DFT results

zinc-blende indium antimonide, point defect Al_i, at the chemical-potential limit giving the lowest formation energy, Δμ(Al) = -0.07 eV (elemental reference) | r2SCAN+rVV10 with HSE06 band edges + a hydrogenic model with r2SCAN's band mass (remark: an unsure finite-size correction; a lower state may be missing; not checked against measurements) | formation energy in the 0 charge state with the Fermi level at the valence band maximum: 1.79 eV
wurtzite cadmium sulphide, point defect Ti_Cd, optimal growth conditions for doping, Ti at -1.85 eV and Cd at -0.01 eV on a chemical-potential scale where the pure elements are 0 | r2SCAN+rVV10 with HSE06 band edges (remark: not checked against measurements) | formation energy in the +2 charge state with the Fermi level at the valence band maximum: -1.74 eV | formation energy in the +1 charge state with the Fermi level at the valence band maximum: -0.62 eV | formation energy in the 0 charge state with the Fermi level at the valence band maximum: 1.37 eV | formation energy with the Fermi level at midgap: 0.49 eV
monoclinic gallium(III) oxide, point defect Pt_i, at the chemical-potential limit giving the lowest formation energy, Δμ(Pt) = 0 eV (elemental reference) | r2SCAN with HSE06 band edges (remark: a lower state may be missing; an unsure finite-size correction; not checked against measurements) | formation energy in the +4 charge state with the Fermi level at the valence band maximum: -3.34 eV | formation energy in the +3 charge state with the Fermi level at the valence band maximum: -0.88 eV
ordered Hf0.5Zr0.5O2 in No. 4, point defect P_O, ordered alloy, Wyckoff position 2a, neighbors: 2 Zr + 1 Hf + 1 O, mean distance 2.21 Å, optimal growth conditions for incorporation on this site, element-referenced chemical potentials P: 0 eV, O: -3.99 eV | r2SCAN with HSE06 band edges (remark: an unsure finite-size correction; not checked against measurements) | formation energy in the +5 charge state with the Fermi level at the valence band maximum: -9.24 eV | formation energy in the +4 charge state with the Fermi level at the valence band maximum: -6.08 eV
MgO in Fm-3m, Nb on Mg's site, in the growth that favours it most, with chemical potentials relative to the elements of 0 eV for Nb and -1.46 eV for Mg | r2SCAN with HSE06 band edges (remark: an unsure finite-size correction; not checked against measurements) | formation energy in the +3 charge state with the Fermi level at the valence band maximum: -8.21 eV
B4 zinc oxide, point defect Pd_Zn, optimal growth conditions for doping, Pd at -0.08 eV and Zn at -2.18 eV on a chemical-potential scale where the pure elements are 0 | r2SCAN with HSE06 band edges (remark: not checked against measurements) | formation energy in the +1 charge state with the Fermi level at the valence band maximum: 0.77 eV | formation energy in the 0 charge state with the Fermi level at the valence band maximum: 2.21 eV | formation energy in the -1 charge state with the Fermi level at the valence band maximum: 4.67 eV | formation energy with the Fermi level at midgap: 2.04 eV
sellaite (magnesium fluoride), point defect C_i, at the chemical-potential limit giving the lowest formation energy, Δμ(C) = 0 eV (elemental reference) | r2SCAN with HSE06 band edges (remark: a lower state may be missing; not checked against measurements) | formation energy in the +1 charge state with the Fermi level at the valence band maximum: 4.36 eV | formation energy in the 0 charge state with the Fermi level at the valence band maximum: 8.38 eV | formation energy in the -1 charge state with the Fermi level at the valence band maximum: 15.47 eV | formation energy in the -2 charge state with the Fermi level at the valence band maximum: 24.45 eV | formation energy with the Fermi level at midgap: 8.38 eV
Dy2O3 in Ia-3, W on Dy's site, on the 8a site with 6 O neighbours at a mean 2.28 Å, in the growth that favours it most, with chemical potentials relative to the elements of 0 eV for W and -4.06 eV for Dy | r2SCAN with HSE06 band edges (remark: the guest's 4f shell is frozen; not checked against measurements) | formation energy in the +3 charge state with the Fermi level at the valence band maximum: -8.13 eV | formation energy in the +2 charge state with the Fermi level at the valence band maximum: -5.39 eV | formation energy in the +1 charge state with the Fermi level at the valence band maximum: -1.86 eV | formation energy in the 0 charge state with the Fermi level at the valence band maximum: 2.16 eV | formation energy in the -1 charge state with the Fermi level at the valence band maximum: 7.59 eV | formation energy with the Fermi level at midgap: 0.05 eV
rhombohedral Sb2Te3 in R-3m, N on Te's site, on the 6c site with 3 Sb neighbours at a mean 3.00 Å, in the growth that favours it most, with chemical potentials relative to the elements of -1.03 eV for N and -0.22 eV for Te | r2SCAN+rVV10 with HSE06 band edges + a hydrogenic model with r2SCAN's band mass (remark: an unsure finite-size correction; not checked against measurements) | formation energy in the 0 charge state with the Fermi level at the valence band maximum: 3.01 eV
ordered Ge0.25Si0.75 in No. 115, point defect P_Ge, atomically ordered alloy, growth limit most favourable to defect formation, phosphorus and germanium chemical potentials of -0.36 and 0 eV, respectively, measured from the elements | r2SCAN with HSE06 band edges + a hydrogenic model with r2SCAN's band mass (remark: not checked against measurements) | formation energy in the 0 charge state with the Fermi level at the valence band maximum: 0.70 eV
Al3N4Y in No. 8, point defect As_Y, atomically ordered alloy, growth limit most favourable to defect formation, arsenic and yttrium chemical potentials of -0.75 and -2.89 eV, respectively, measured from the elements | r2SCAN with HSE06 band edges (remark: the host itself is unstable; the chemical potentials are unsure; not checked against measurements) | formation energy in the +2 charge state with the Fermi level at the valence band maximum: -3.33 eV | formation energy in the 0 charge state with the Fermi level at the valence band maximum: 2.18 eV
orthorhombic tantalum(V) nitride, point defect Cu_Ta, 8f position, 6-fold N coordination at mean distance 2.09 Å, chemical potentials vs the elements: Cu 0 eV, Ta -1.68 eV | r2SCAN with HSE06 band edges (remark: not checked against measurements) | formation energy in the +2 charge state with the Fermi level at the valence band maximum: 3.74 eV | formation energy in the +1 charge state with the Fermi level at the valence band maximum: 4.90 eV | formation energy in the 0 charge state with the Fermi level at the valence band maximum: 6.24 eV | formation energy in the -1 charge state with the Fermi level at the valence band maximum: 7.52 eV | formation energy in the -2 charge state with the Fermi level at the valence band maximum: 8.50 eV | formation energy in the -3 charge state with the Fermi level at the valence band maximum: 9.77 eV